Computed values

PtCl2(CO)2/SiH4 thermal ALD process for PtSi on Si-terminated PtSi(011) (b < a < c), doses: 10 Pa for 2 s then 100 Pa for 10 s, with 5 s purges | a mean-field microkinetic model on r²SCAN+rVV10//rev-vdW-DF2 (worse than guessing on published processes) (remark: this model missed its lab check; growth from the precursor alone may be false; the model has no sink for the precursor's carbon, so any that stays limits growth; some by-products' volatility is assumed; saturation is unsure, as dense layers rebuild the surface; no growth of PtSi, with solid C favoured; that may be false, as this functional puts deposition too far uphill; not yet steady) | net Pt deposition per ALD cycle at 200 °C 0.00 atoms/nm² | net Si deposition per ALD cycle at 200 °C 0.00 atoms/nm²